DFT results

According to HSE06+D3, tetragonal Ga1 In1 P4 Sn1 Zn1 (space group I-4, no. 82) has a formation energy from the elements of -0.31 eV/atom.
At the HSE level, TiSi39C40 (space group Cm) shows a formation energy from the elements of -0.26 eV/atom.
According to r²SCAN, trigonal Au1 Cd1 Ge8 O42 Si3 Tb11 (space group P-3m1, no. 164) has a formation energy from the elements of -2.77 eV/atom.
At the r²SCAN level, HfTi2Nb4 (space group R-3m) shows a formation energy from the elements of 0.05 eV/atom.
According to r2SCAN+rVV10, CdZnInOF5 (space group Cmmm) has a formation energy from the elements of -2.44 eV/atom.
At the HSEsol level, orthorhombic Br2 I1 Mn1 Tl1 (space group Pnma, no. 62) shows a formation energy from the elements of -1.05 eV/atom.
According to r2SCAN+rVV10, As2Se5 (space group Fdd2) has a formation energy from the elements of -0.04 eV/atom.
At the r2SCAN+rVV10 level, orthorhombic platinum(IV) sulfide (PtS2) (space group Cmmm, no. 65) shows a formation energy from the elements of 0.06 eV/atom. Measurements on PtS2 (P-3m1) find a formation enthalpy of -26 kcal/mol (298 K).
At the r2SCAN+U level, triclinic tribarium tungstate (Ba3WO6) (space group P-1, no. 2) shows a formation energy from the elements of -2.92 eV/atom.
According to r2SCAN+rVV10, monoclinic C19 Os5 Sc15 (space group Cm, no. 8) has a formation energy from the elements of -0.54 eV/atom.
At the r2SCAN+D4 level, tetragonal Te1 Ti2 (space group P4/nmm, no. 129) shows a formation energy from the elements of -0.53 eV/atom.
According to r2SCAN+rVV10, B4 magnesium sulphide has a formation energy from the elements of -1.65 eV/atom. Experiment gives MgS (Fm-3m) a formation enthalpy of -84.39 kcal/mol (298 K).